Relaxed structures from a DFT study of these cases:
- bis(ethylcyclopentadienyl)ruthenium adsorbed on a full inhibitor layer of phenol (bound by phenol + OH* → C6H5O* + H2O; 4.1 per nm²) on amorphous SiO2 with 4.1 OH per nm²
- the reaction [C6H5O]* + Ru(EtCp)2 → EtCp* + [C6H5O]Ru(EtCp) (Ru(EtCp)2 = bis(ethylcyclopentadienyl)ruthenium) at a full inhibitor layer of phenol (bound by phenol + OH* → C6H5O* + H2O; 4.1 per nm²) on amorphous SiO2 with 4.1 OH per nm²
- bis(ethylcyclopentadienyl)ruthenium adsorbed on a full inhibitor layer of phenol (bound by phenol + OH* → C6H5O* + H2O; 4.1 per nm²), less one molecule per cell, on amorphous SiO2 with 4.1 OH per nm²
- the reaction [C6H5O]* + Ru(EtCp)2 → EtCp* + [C6H5O]Ru(EtCp) (Ru(EtCp)2 = bis(ethylcyclopentadienyl)ruthenium) at a full inhibitor layer of phenol (bound by phenol + OH* → C6H5O* + H2O; 4.1 per nm²), less one molecule per cell, on amorphous SiO2 with 4.1 OH per nm²
- the reaction O-H* + Ru(EtCp)2 → O-Ru(EtCp)* + EtCpH (Ru(EtCp)2 = bis(ethylcyclopentadienyl)ruthenium) at a full inhibitor layer of phenol (bound by phenol + OH* → C6H5O* + H2O; 4.1 per nm²), less one molecule per cell, on amorphous SiO2 with 4.1 OH per nm²

They can include metastable forms and reference structures, such as a clean host or a free molecule. Learned potentials proposed many of the starting structures, and made any amorphous part.

A slab (C50H54O60RuSi29), relaxed in r2SCAN+rVV10 with the first 34 atoms held:
194
Lattice="12.0481 0 0 -0.1842 12.0409 0 0 0 32.5" pbc="T T F"
H 6.495 8.504 6
H 1.397 2.37 6.221
H 5.891 4.253 6.189
H 11.44 11.547 6.236
O 0.269 11.591 6.618
O 0.771 2.226 6.933
O 8.161 3.645 7.092
H 10.633 4.226 7.212
Si 6.606 3.958 7.436
Si 6.571 8.685 7.449
Si 0.771 0.764 7.654
O 7.192 10.182 7.744
H 2.94 4.14 7.884
Si 9.444 3.98 8.027
O 5.941 2.668 8.148
O 7.549 7.546 8.092
O 5.076 8.57 8.086
O 2.237 0.405 8.21
O 6.488 5.182 8.481
O 9.145 0.083 8.704
O 11.695 0.874 8.784
O 9.067 5.368 8.81
O 3.884 10.753 8.875
O 9.703 2.679 8.951
Si 7.654 6.183 8.968
Si 7.948 10.878 9.001
Si 3.326 0.06 9.347
Si 10.2 1.178 9.301
Si 4.285 9.267 9.312
O 8.806 9.659 9.647
O 2.968 8.441 9.835
O 6.863 11.426 10.101
O 5.329 9.28 10.562
O 2.308 11.819 10.685
Si 3.003 4.311 9.328
O 3.018 5.905 9.449
O 4.467 1.165 9.659
Si 5.349 2.52 9.658
O 4.364 3.745 9.987
O 1.784 3.637 10.16
O 7.35 6.429 10.534
Si 2.846 7.022 10.574
O 6.517 2.633 10.784
O 10.318 1.101 10.911
Si 9.228 9.498 11.207
O 1.391 6.778 11.259
O 10.7 10.076 11.47
O 11.723 3.256 11.559
O 4.134 7.022 11.575
Si 1.289 3.341 11.675
O 9.05 7.983 11.713
Si 7.114 11.471 11.71
O 9.009 3.188 11.754
Si 10.421 2.378 11.918
Si 4.983 8.383 11.914
Si 7.576 2.453 11.991
Si 7.718 7.086 11.957
Si 2.03 0.316 12.133
O 7.888 0.873 12.093
O 8.215 10.38 12.088
O 2.001 1.959 12.205
O 0.33 11.891 12.367
O 6.433 7.948 12.487
O 1.638 4.605 12.664
Si 1.127 6.163 12.745
O 5.885 11.196 12.727
Si 11.395 10.697 12.792
O 3.98 9.229 12.86
O 8.102 5.991 13.087
O 2.795 11.624 13.228
O 10.635 1.902 13.439
O 11.664 6.188 13.37
O 0.182 9.448 13.379
O 7.047 2.849 13.475
O 1.88 7.276 13.67
O 10.318 11.358 13.829
H 6.102 4.96 13.93
Si 3.371 10.274 13.938
H 3.858 4.038 14.203
H 0.922 1.672 14.432
Si 1.117 8.552 14.352
Si 5.936 11.264 14.365
Si 10.157 0.775 14.492
C 5.419 5.435 14.619
Si 8.341 6.221 14.679
O 6.093 0.762 14.801
Si 7.206 1.926 14.815
C 4.148 4.906 14.784
O 8.628 1.133 14.877
Si 11.261 6.614 14.908
O 9.709 7.058 14.922
O 2.26 9.552 14.876
O 7.23 10.438 14.88
O 4.566 10.651 14.943
H 3.282 1.717 15.206
O 7.082 7.071 15.276
C 1.181 1.338 15.428
O 8.544 4.796 15.428
C 5.807 6.546 15.364
O 0.093 7.894 15.423
H 9.67 9.876 15.459
C 3.258 5.479 15.68
H 2.268 5.062 15.804
O 11.642 5.336 15.837
O 10.91 0.895 15.92
C 2.498 1.385 15.878
O 6.816 2.853 16.072
C 7.661 10.116 16.143
C 4.914 7.141 16.25
C 0.179 0.905 16.289
C 9.011 9.835 16.313
C 3.642 6.601 16.406
H 9.913 2.92 16.512
C 8.71 4.661 16.8
H 5.23 8.005 16.821
H 1.06 3.499 16.903
H 2.956 7.056 17.113
H 5.735 10.25 17.081
C 2.809 1.018 17.18
C 9.446 3.57 17.238
C 11.962 5.291 17.175
C 6.788 10.038 17.223
C 6.4 2.507 17.33
H 5.15 4.242 17.447
H 7.569 6.395 17.392
H 3.102 9.416 17.441
H 7.615 0.738 17.482
H 3.834 1.059 17.529
C 0.479 0.533 17.595
C 0.706 4.235 17.613
C 9.491 9.491 17.569
C 8.132 5.531 17.719
H 10.818 7.022 17.733
H 10.551 9.295 17.689
C 1.793 0.6 18.034
C 6.891 1.377 17.975
C 5.508 3.362 17.97
C 11.471 6.228 18.075
H 11.725 0.203 18.245
C 2.969 9.711 18.473
C 7.274 9.666 18.472
C 9.572 3.32 18.594
C 8.625 9.396 18.654
H 10.146 2.46 18.92
H 5.677 6.952 18.907
H 4.801 10.934 18.9
H 2.031 0.31 19.05
C 1.002 4.117 18.964
H 0.988 8.815 18.999
C 8.274 5.274 19.08
H 3.225 5.865 19.212
C 3.872 10.505 19.241
C 6.475 1.1 19.271
C 5.102 3.073 19.265
H 1.613 3.285 19.295
C 1.836 9.417 19.294
H 6.576 9.582 19.298
C 11.762 6.089 19.425
C 8.979 4.166 19.525
H 8.998 9.109 19.631
H 6.87 0.224 19.775
H 4.417 3.745 19.768
H 7.808 5.946 19.791
C 5.072 6.996 19.801
C 5.58 1.943 19.92
C 0.501 5.038 19.877
C 3.778 6.412 19.961
H 11.341 6.795 20.13
Ru 3.617 8.565 20.215
C 3.298 10.7 20.532
H 9.073 3.966 20.585
C 2.032 10.031 20.577
H 5.265 1.727 20.934
H 0.707 4.924 20.934
H 11.458 9.013 20.861
C 5.421 7.641 21.029
H 6.342 8.17 21.225
C 3.336 6.698 21.29
H 3.729 11.278 21.337
H 2.393 6.399 21.722
C 1.071 10.102 21.724
H 0.548 11.067 21.674
H 0.537 8.009 21.775
C 0.043 8.982 21.751
C 4.345 7.462 21.96
H 11.441 9.065 22.624
H 1.639 10.116 22.659
H 4.834 9.961 23.085
C 4.299 7.889 23.394
H 6.198 8.935 23.528
H 3.256 8.064 23.671
C 5.137 9.12 23.711
H 4.64 7.051 24.016
H 5.029 9.408 24.758

A slab (C50H54O60RuSi29), relaxed in r2SCAN+rVV10 with the first 34 atoms held:
194
Lattice="12.0481 0 0 -0.1842 12.0409 0 0 0 32.5" pbc="T T F"
H 6.495 8.504 6
H 1.397 2.37 6.221
H 5.891 4.253 6.189
H 11.44 11.547 6.236
O 0.269 11.591 6.618
O 0.771 2.226 6.933
O 8.161 3.645 7.092
H 10.633 4.226 7.212
Si 6.606 3.958 7.436
Si 6.571 8.685 7.449
Si 0.771 0.764 7.654
O 7.192 10.182 7.744
H 2.94 4.14 7.884
Si 9.444 3.98 8.027
O 5.941 2.668 8.148
O 7.549 7.546 8.092
O 5.076 8.57 8.086
O 2.237 0.405 8.21
O 6.488 5.182 8.481
O 9.145 0.083 8.704
O 11.695 0.874 8.784
O 9.067 5.368 8.81
O 3.884 10.753 8.875
O 9.703 2.679 8.951
Si 7.654 6.183 8.968
Si 7.948 10.878 9.001
Si 3.326 0.06 9.347
Si 10.2 1.178 9.301
Si 4.285 9.267 9.312
O 8.806 9.659 9.647
O 2.968 8.441 9.835
O 6.863 11.426 10.101
O 5.329 9.28 10.562
O 2.308 11.819 10.685
Si 3.005 4.312 9.328
O 3.02 5.906 9.454
O 4.467 1.164 9.659
Si 5.351 2.519 9.658
O 4.367 3.745 9.988
O 1.786 3.639 10.161
O 7.35 6.43 10.534
Si 2.846 7.024 10.578
O 6.521 2.629 10.783
O 10.322 1.098 10.91
Si 9.227 9.5 11.207
O 1.391 6.78 11.263
O 10.695 10.087 11.468
O 11.724 3.253 11.557
O 4.133 7.027 11.579
Si 1.289 3.343 11.675
O 9.055 7.983 11.707
Si 7.113 11.469 11.711
O 9.017 3.183 11.751
Si 10.427 2.371 11.921
Si 4.985 8.386 11.917
Si 7.584 2.448 11.987
Si 7.722 7.089 11.954
Si 2.027 0.32 12.13
O 7.897 0.868 12.088
O 8.209 10.373 12.091
O 2.002 1.962 12.205
O 0.326 11.899 12.368
O 6.437 7.949 12.485
O 1.631 4.607 12.665
Si 1.122 6.165 12.75
O 5.887 11.204 12.734
Si 11.397 10.698 12.791
O 3.987 9.236 12.864
O 8.113 5.996 13.083
O 2.792 11.63 13.224
O 10.647 1.892 13.442
O 11.658 6.195 13.372
O 0.195 9.447 13.354
O 7.062 2.842 13.471
O 1.878 7.274 13.676
O 10.328 11.347 13.845
H 6.165 4.935 13.888
Si 3.368 10.281 13.937
H 3.941 3.956 14.092
Si 1.117 8.558 14.345
H 0.963 1.624 14.438
Si 5.93 11.273 14.373
Si 10.174 0.768 14.503
C 5.455 5.387 14.563
C 4.194 4.824 14.69
Si 8.344 6.225 14.677
O 6.105 0.771 14.811
Si 7.224 1.929 14.817
O 8.644 1.131 14.887
Si 11.251 6.633 14.907
O 9.7 7.083 14.92
O 2.257 9.559 14.871
O 7.202 10.426 14.909
O 4.552 10.676 14.944
H 3.319 1.673 15.225
C 5.801 6.498 15.328
O 7.067 7.048 15.275
C 1.214 1.318 15.445
O 8.576 4.799 15.413
O 0.081 7.917 15.414
C 3.272 5.363 15.572
H 9.618 9.87 15.551
H 2.29 4.921 15.672
O 11.634 5.366 15.85
O 10.938 0.89 15.927
C 2.528 1.369 15.901
O 6.838 2.878 16.057
C 4.87 7.067 16.193
C 7.6 10.146 16.195
C 0.202 0.914 16.31
C 3.611 6.488 16.315
C 8.947 9.866 16.398
H 9.99 2.944 16.463
C 8.744 4.646 16.782
H 5.147 7.948 16.761
H 1.083 3.559 16.92
H 2.885 6.918 16.994
H 5.656 10.336 17.102
C 2.831 1.04 17.217
C 9.506 3.565 17.201
C -0.071 5.347 17.183
C 6.362 2.569 17.302
C 6.706 10.119 17.263
H 5.183 4.355 17.351
H 7.548 6.333 17.405
H 7.498 0.756 17.522
C 0.493 0.585 17.63
H 3.853 1.093 17.571
C 0.743 4.309 17.622
C 8.142 5.484 17.715
H 10.821 7.074 17.734
H 1.171 8.767 17.701
C 9.404 9.576 17.676
H 10.461 9.38 17.825
H 2.366 10.061 17.77
C 5.48 3.466 17.894
C 6.78 1.429 17.978
C 1.806 0.659 18.078
C 11.491 6.294 18.077
H 11.731 0.287 18.285
C 1.972 9.195 18.306
H 2.774 8.458 18.393
C 7.173 9.808 18.536
C 9.638 3.294 18.553
C 8.521 9.542 18.75
H 10.233 2.443 18.864
C 1.076 4.224 18.967
H 5.46 7.381 18.982
H 2.036 0.414 19.109
C 8.288 5.204 19.071
C 5.005 3.208 19.173
C 6.286 1.177 19.251
H 1.705 3.407 19.3
H 4.135 10.859 19.291
C 11.819 6.188 19.422
H 6.468 9.771 19.361
C 9.023 4.109 19.497
H 4.328 3.916 19.637
H 0.735 10.374 19.617
H 8.881 9.312 19.747
C 1.474 9.565 19.695
H 6.616 0.284 19.769
H 7.795 5.845 19.793
C 5.398 2.06 19.854
C 0.588 5.159 19.873
H 3.142 6.359 19.921
C 5.206 7.231 20.021
H 11.404 6.902 20.124
H 0.949 8.713 20.138
C 3.809 10.606 20.29
C 3.984 6.684 20.517
H 9.12 3.891 20.554
C 2.565 9.98 20.632
H 5.017 1.855 20.848
H 0.827 5.072 20.925
C 6.042 7.525 21.142
H 7.036 7.943 21.1
Ru 4.209 8.704 21.292
C 4.537 10.854 21.495
H 5.507 11.321 21.571
C 4.056 6.633 21.949
C 2.535 9.856 22.059
C 5.337 7.152 22.326
H 2.024 6.305 22.424
H 1.723 9.426 22.628
C 3.747 10.391 22.591
H 3.086 4.989 22.88
C 3.002 6.083 22.859
H 5.707 7.252 23.335
H 4.019 10.443 23.634
C 3.067 6.622 24.282
H 3.022 7.713 24.279
H 3.993 6.327 24.777
H 2.238 6.243 24.88

A slab (C50H54O60RuSi29), relaxed in r2SCAN+rVV10 with the first 34 atoms held:
194
Lattice="12.0481 0 0 -0.1842 12.0409 0 0 0 32.5" pbc="T T F"
H 6.495 8.504 6
H 1.397 2.37 6.221
H 5.891 4.253 6.189
H 11.44 11.547 6.236
O 0.269 11.591 6.618
O 0.771 2.226 6.933
O 8.161 3.645 7.092
H 10.633 4.226 7.212
Si 6.606 3.958 7.436
Si 6.571 8.685 7.449
Si 0.771 0.764 7.654
O 7.192 10.182 7.744
H 2.94 4.14 7.884
Si 9.444 3.98 8.027
O 5.941 2.668 8.148
O 7.549 7.546 8.092
O 5.076 8.57 8.086
O 2.237 0.405 8.21
O 6.488 5.182 8.481
O 9.145 0.083 8.704
O 11.695 0.874 8.784
O 9.067 5.368 8.81
O 3.884 10.753 8.875
O 9.703 2.679 8.951
Si 7.654 6.183 8.968
Si 7.948 10.878 9.001
Si 3.326 0.06 9.347
Si 10.2 1.178 9.301
Si 4.285 9.267 9.312
O 8.806 9.659 9.647
O 2.968 8.441 9.835
O 6.863 11.426 10.101
O 5.329 9.28 10.562
O 2.308 11.819 10.685
Si 3.003 4.31 9.328
O 3.018 5.905 9.45
O 4.467 1.165 9.659
Si 5.349 2.52 9.658
O 4.365 3.745 9.987
O 1.784 3.635 10.159
O 7.35 6.43 10.534
Si 2.847 7.022 10.574
O 6.518 2.633 10.783
O 10.321 1.103 10.911
Si 9.228 9.5 11.207
O 1.392 6.776 11.261
O 10.7 10.076 11.47
O 11.724 3.259 11.563
O 4.135 7.023 11.574
Si 1.292 3.34 11.675
O 9.051 7.984 11.713
Si 7.113 11.473 11.71
O 9.011 3.188 11.753
Si 10.423 2.379 11.919
Si 4.984 8.383 11.915
Si 7.577 2.455 11.991
Si 7.719 7.087 11.957
Si 2.031 0.315 12.134
O 7.889 0.875 12.091
O 8.213 10.381 12.088
O 2 1.958 12.206
O 0.333 11.887 12.373
O 6.434 7.947 12.487
O 1.649 4.604 12.663
Si 1.135 6.16 12.748
O 5.883 11.203 12.727
Si 11.394 10.694 12.794
O 3.983 9.232 12.86
O 8.109 5.991 13.085
O 2.799 11.627 13.228
O 10.637 1.899 13.439
O 11.676 6.176 13.379
O 0.177 9.443 13.383
O 7.046 2.851 13.474
O 1.885 7.278 13.669
O 10.314 11.355 13.828
H 6.101 4.967 13.932
Si 3.372 10.276 13.938
H 3.848 4.065 14.216
Si 1.12 8.552 14.354
Si 5.933 11.271 14.365
Si 10.155 0.771 14.49
H 0.925 1.703 14.453
C 5.425 5.446 14.626
Si 8.356 6.213 14.676
O 6.089 0.769 14.803
Si 7.206 1.929 14.815
C 4.15 4.928 14.798
O 8.626 1.133 14.874
Si 11.275 6.606 14.916
O 9.723 7.047 14.925
O 2.261 9.556 14.875
O 7.227 10.446 14.88
O 4.566 10.654 14.944
H 3.282 1.732 15.24
O 7.104 7.065 15.284
C 1.179 1.352 15.444
O 8.56 4.781 15.412
C 5.827 6.549 15.374
O 0.104 7.89 15.429
H 9.652 9.832 15.445
C 3.27 5.508 15.7
H 2.277 5.099 15.829
O 10.907 0.89 15.918
C 2.494 1.391 15.902
O 11.66 5.335 15.855
O 6.818 2.856 16.073
C 7.658 10.135 16.145
C 0.174 0.903 16.293
C 4.945 7.151 16.266
C 9.002 9.821 16.307
C 3.67 6.622 16.429
H 9.976 2.923 16.46
C 8.742 4.635 16.78
H 5.277 8.006 16.842
H 1.091 3.526 16.957
H 2.994 7.08 17.145
H 5.747 10.352 17.108
C 2.799 0.998 17.199
C 9.503 3.554 17.198
C -0.07 5.314 17.195
C 6.793 10.101 17.235
C 6.431 2.503 17.338
H 7.572 6.338 17.401
H 3.512 9.538 17.37
H 7.713 0.782 17.482
H 5.117 4.189 17.463
C 0.467 0.51 17.594
H 3.823 1.031 17.552
C 9.484 9.482 17.563
C 0.732 4.275 17.653
C 8.156 5.483 17.714
H 10.811 7.039 17.72
H 10.541 9.263 17.676
C 1.778 0.568 18.041
C 6.974 1.397 17.983
C 5.516 3.327 17.986
C 11.476 6.262 18.077
H 11.709 0.172 18.234
C 3.192 9.718 18.386
H 1.267 8.574 18.511
C 7.281 9.729 18.483
C 9.65 3.292 18.551
C 8.626 9.423 18.656
H 10.245 2.44 18.86
H 5.744 6.856 18.856
C 1.031 4.188 19.005
C 1.99 9.227 18.982
H 2.01 0.257 19.052
C 8.318 5.214 19.07
H 4.78 11.077 19.201
C 6.59 1.115 19.288
C 5.141 3.031 19.29
H 3.322 5.752 19.287
H 6.589 9.675 19.314
H 1.649 3.368 19.354
C 11.773 6.157 19.429
C 3.863 10.528 19.354
C 9.05 4.116 19.496
H 9.001 9.141 19.633
H 7.028 0.26 19.791
H 4.438 3.679 19.799
H 7.845 5.868 19.794
C 5.165 6.94 19.763
C 5.674 1.927 19.946
C 0.527 5.125 19.9
C 3.886 6.344 19.993
H 11.289 10.361 19.96
H 11.345 6.876 20.118
Ru 3.687 8.499 20.134
C 1.908 9.73 20.323
C 3.07 10.54 20.543
H 9.161 3.908 20.553
C 5.532 7.661 20.941
H 5.383 1.706 20.966
H 0.741 5.039 20.958
C 11.672 10.521 20.97
H -0.034 11.556 21.033
H 6.448 8.215 21.093
H 0.404 8.52 21.214
C 3.472 6.696 21.317
C 0.768 9.549 21.273
H 3.302 11.067 21.459
H 10.845 10.394 21.671
H 2.542 6.414 21.788
C 4.483 7.522 21.909
H 1.124 9.699 22.296
C 4.49 8.043 23.309
H 5.026 8.996 23.339
H 3.463 8.25 23.622
H 6.174 6.858 24
H 4.608 6.098 24.268
C 5.137 7.052 24.28
H 5.126 7.436 25.302

A slab (C36H36O60Si29), relaxed in r2SCAN+rVV10 with the first 34 atoms held:
161
Lattice="12.0481 0 0 -0.1842 12.0409 0 0 0 27.5" pbc="T T F"
H 6.495 8.504 6
H 1.397 2.37 6.221
H 5.891 4.253 6.189
H 11.44 11.547 6.235
O 0.269 11.591 6.618
O 0.771 2.226 6.933
O 8.161 3.645 7.092
H 10.633 4.226 7.212
Si 6.606 3.958 7.436
Si 6.571 8.685 7.449
Si 0.771 0.764 7.654
O 7.192 10.182 7.743
H 2.94 4.14 7.884
Si 9.444 3.98 8.027
O 5.941 2.668 8.148
O 7.549 7.546 8.092
O 5.076 8.57 8.086
O 2.237 0.405 8.21
O 6.488 5.182 8.481
O 9.145 0.083 8.704
O 11.695 0.874 8.784
O 9.067 5.368 8.81
O 3.884 10.753 8.875
O 9.703 2.679 8.951
Si 7.654 6.183 8.968
Si 7.948 10.878 9
Si 3.326 0.06 9.347
Si 10.2 1.178 9.301
Si 4.285 9.267 9.312
O 8.806 9.659 9.647
O 2.968 8.441 9.835
O 6.863 11.426 10.101
O 5.329 9.28 10.562
O 2.308 11.819 10.685
Si 3.007 4.311 9.327
O 3.021 5.906 9.45
O 4.468 1.165 9.659
Si 5.351 2.518 9.659
O 4.368 3.745 9.989
O 1.786 3.638 10.158
O 7.349 6.429 10.534
Si 2.847 7.023 10.575
O 6.52 2.63 10.786
O 10.321 1.098 10.91
Si 9.226 9.498 11.208
O 1.391 6.775 11.259
O 10.697 10.076 11.47
O 11.725 3.255 11.556
O 4.134 7.024 11.576
O 9.017 3.185 11.748
Si 1.291 3.339 11.672
O 9.05 7.981 11.712
Si 7.115 11.473 11.709
Si 10.427 2.373 11.917
Si 4.983 8.385 11.916
Si 7.584 2.453 11.991
Si 7.717 7.085 11.957
Si 2.027 0.316 12.133
O 7.895 0.872 12.094
O 8.211 10.377 12.089
O 2.001 1.959 12.205
O 0.327 11.891 12.372
O 6.434 7.947 12.487
O 1.64 4.603 12.664
Si 1.128 6.161 12.746
O 5.883 11.207 12.725
Si 11.397 10.692 12.792
O 3.987 9.232 12.865
O 8.099 5.988 13.087
O 2.793 11.623 13.224
O 10.646 1.892 13.436
O 11.667 6.181 13.374
O 0.19 9.441 13.367
O 7.068 2.853 13.477
O 1.883 7.272 13.67
O 10.321 11.344 13.837
H 6.061 5.017 13.889
Si 3.37 10.278 13.94
H 3.8 4.131 14.164
Si 1.122 8.551 14.349
Si 5.931 11.278 14.362
Si 10.176 0.766 14.495
H 0.935 1.95 14.563
C 5.398 5.475 14.609
Si 8.35 6.216 14.678
O 6.111 0.774 14.804
Si 7.23 1.932 14.819
C 4.119 4.967 14.776
O 8.652 1.138 14.895
Si 11.259 6.619 14.908
O 9.709 7.07 14.907
O 2.261 9.553 14.874
O 7.213 10.439 14.888
O 4.56 10.674 14.941
H 3.32 1.824 15.257
O 7.098 7.058 15.295
C 1.225 1.397 15.448
O 8.577 4.79 15.419
C 5.821 6.545 15.393
O 0.094 7.897 15.418
H 9.615 9.801 15.503
C 3.257 5.521 15.71
H 2.262 5.118 15.839
O 10.965 0.883 15.906
C 2.555 1.34 15.854
O 11.609 5.349 15.858
O 6.847 2.867 16.069
C 0.246 0.78 16.221
C 7.615 10.148 16.167
C 4.961 7.117 16.326
C 8.952 9.818 16.356
H 9.938 2.892 16.479
C 3.68 6.599 16.481
C 8.761 4.647 16.787
H 0.958 3.448 16.883
H 5.315 7.945 16.926
C 2.909 0.676 17.022
H 5.691 10.412 17.095
C 9.49 3.546 17.212
C -0.045 5.317 17.177
H 3.009 7.033 17.215
C 6.732 10.153 17.244
H 3.945 0.647 17.338
C 6.331 2.556 17.298
H 5.111 4.312 17.276
C 0.588 0.111 17.392
H 7.643 6.389 17.404
H 7.498 0.773 17.585
C 0.711 4.228 17.592
C 9.408 9.499 17.626
C 8.21 5.523 17.717
C 1.919 0.063 17.784
C 5.404 3.438 17.842
H 11.014 7.132 17.756
H 10.457 9.26 17.762
C 6.747 1.434 18.003
H 11.665 11.694 17.98
C 11.643 6.311 18.077
C 7.2 9.812 18.508
C 9.644 3.297 18.566
C 8.536 9.487 18.71
H 2.002 11.587 18.7
H 10.215 2.431 18.88
C 1.126 4.145 18.913
C 4.878 3.181 19.099
C 8.38 5.267 19.075
H 1.711 3.287 19.225
C 6.206 1.185 19.26
H 6.507 9.801 19.342
C 0.017 6.218 19.397
H 4.157 3.872 19.519
C 9.084 4.154 19.508
H 8.893 9.226 19.699
H 6.534 0.311 19.81
C 5.272 2.053 19.812
C 0.787 5.142 19.821
H 7.94 5.95 19.792
H 11.774 6.99 20.1
H 9.203 3.957 20.566
H 4.858 1.857 20.794
H 1.109 5.074 20.853

A slab (C44H50O60RuSi29), relaxed in r2SCAN+rVV10 with the first 34 atoms held:
184
Lattice="12.0481 0 0 -0.1842 12.0409 0 0 0 32.5" pbc="T T F"
H 6.495 8.504 6
H 1.397 2.37 6.221
H 5.891 4.253 6.189
H 11.44 11.547 6.236
O 0.269 11.591 6.618
O 0.771 2.226 6.933
O 8.161 3.645 7.092
H 10.633 4.226 7.212
Si 6.606 3.958 7.436
Si 6.571 8.685 7.449
Si 0.771 0.764 7.654
O 7.192 10.182 7.744
H 2.94 4.14 7.884
Si 9.444 3.98 8.027
O 5.941 2.668 8.148
O 7.549 7.546 8.092
O 5.076 8.57 8.086
O 2.237 0.405 8.21
O 6.488 5.182 8.481
O 9.145 0.083 8.704
O 11.695 0.874 8.784
O 9.067 5.368 8.81
O 3.884 10.753 8.875
O 9.703 2.679 8.951
Si 7.654 6.183 8.968
Si 7.948 10.878 9.001
Si 3.326 0.06 9.347
Si 10.2 1.178 9.301
Si 4.285 9.267 9.312
O 8.806 9.659 9.647
O 2.968 8.441 9.835
O 6.863 11.426 10.101
O 5.329 9.28 10.562
O 2.308 11.819 10.685
Si 3.011 4.301 9.329
O 3.007 5.895 9.472
O 4.47 1.165 9.662
Si 5.36 2.516 9.663
O 4.378 3.746 9.99
O 1.797 3.598 10.144
O 7.304 6.467 10.513
Si 2.845 7.025 10.584
O 6.534 2.627 10.79
O 10.349 1.11 10.905
Si 9.206 9.484 11.212
O 1.404 6.78 11.299
O 10.685 10.041 11.469
O 11.741 3.28 11.574
O 4.13 7.036 11.588
Si 1.31 3.32 11.665
O 9.027 7.968 11.72
Si 7.116 11.481 11.712
O 9.038 3.18 11.79
Si 10.455 2.371 11.929
Si 7.678 7.093 11.946
Si 4.976 8.398 11.923
O 7.957 0.863 12.045
Si 7.604 2.434 11.991
Si 2.023 0.302 12.135
O 8.182 10.355 12.093
O 1.991 1.938 12.215
O 0.333 11.846 12.35
O 6.417 7.962 12.515
O 1.731 4.574 12.641
Si 1.198 6.117 12.775
Si 11.429 10.631 12.775
O 5.884 11.309 12.754
O 3.994 9.258 12.874
O 8.006 5.933 13.007
O 2.778 11.626 13.243
O 0.245 9.373 13.303
O 10.725 1.834 13.42
O 11.761 6.056 13.442
O 7.048 2.764 13.482
O 1.942 7.222 13.717
O 10.382 11.269 13.852
H 5.906 4.738 14.004
Si 3.363 10.287 13.957
H 3.54 4.169 14.347
Si 1.143 8.509 14.34
Si 5.927 11.318 14.396
Si 10.252 0.709 14.474
Si 8.458 5.888 14.558
O 8.715 1.043 14.826
Si 7.334 1.895 14.836
O 8.959 4.374 14.837
C 5.346 5.219 14.794
O 9.704 6.902 14.82
H 0.999 2.216 14.863
Si 11.269 6.547 14.928
O 2.259 9.534 14.881
O 7.184 10.409 14.861
O 6.168 0.783 14.955
C 4.011 4.895 14.999
O 4.548 10.712 14.952
H 9.54 9.563 15.342
O 0.074 7.868 15.382
O 7.292 6.445 15.542
C 1.284 1.483 15.61
H 3.373 1.975 15.573
C 5.964 6.136 15.639
H 8.894 4.08 15.755
O 11.028 0.851 15.889
C 2.607 1.353 16.022
O 11.592 5.388 16.023
C 3.282 5.497 16.019
O 7.214 2.855 16.143
C 7.623 10.085 16.117
C 0.307 0.678 16.191
H 2.24 5.235 16.171
C 8.933 9.636 16.232
C 5.239 6.766 16.645
C 3.898 6.447 16.828
C 2.953 0.432 17.004
H 11.916 3.074 17.057
C 10.866 4.932 17.095
H 5.783 10.518 17.147
C 6.806 10.169 17.241
C 0.461 11.784 17.163
H 3.986 0.346 17.321
H 5.215 4.028 17.295
H 5.746 7.488 17.275
C 6.688 2.476 17.365
H 9.679 6.713 17.382
C 11.137 3.645 17.543
C 9.427 9.275 17.475
H 3.339 6.941 17.616
H 10.449 8.922 17.559
H 11.722 11.174 17.592
C 1.786 11.664 17.566
H 8.069 0.858 17.663
C 9.883 5.703 17.714
H 0.782 8.992 17.667
C 5.628 3.213 17.875
H 1.248 6.381 18.02
C 7.235 1.416 18.075
H 2.048 10.924 18.315
H 4.368 9.109 18.434
C 7.311 9.791 18.482
C 10.395 3.112 18.589
C 0.633 8.45 18.587
C 8.622 9.346 18.608
C 9.147 5.155 18.759
C 0.892 7.062 18.777
H 10.598 2.099 18.915
H 1.503 4.264 19.036
C 5.11 2.88 19.12
C 9.39 3.859 19.196
H 8.37 5.754 19.222
C 6.706 1.093 19.319
H 6.665 9.841 19.351
H 4.274 3.444 19.515
C 4.13 8.895 19.465
H 9.014 9.049 19.573
H 4.623 6.717 19.664
C 5.646 1.822 19.847
C 0.141 8.978 19.821
H 7.13 0.265 19.875
H 8.793 3.43 19.991
H -0.148 10.002 20.008
C 1.713 4.461 20.089
H 2.687 4.953 20.148
C 0.573 6.713 20.126
C 4.256 7.628 20.116
Ru 2.162 8.236 20.118
H 3.425 10.876 20.243
C 3.623 9.829 20.419
H 1.776 3.495 20.593
H 11.707 4.86 20.581
C 0.636 5.339 20.715
H 5.239 1.565 20.817
C 0.106 7.906 20.768
C 3.823 7.766 21.473
C 3.428 9.132 21.651
H 0.796 5.42 21.794
H 11.832 7.979 21.796
H 3.72 5.728 22.037
C 3.86 6.699 22.521
H 3.046 9.566 22.563
H 4.865 6.675 22.962
H 1.827 6.971 23.205
C 2.829 6.883 23.628
H 3.026 7.787 24.207
H 2.843 6.04 24.319
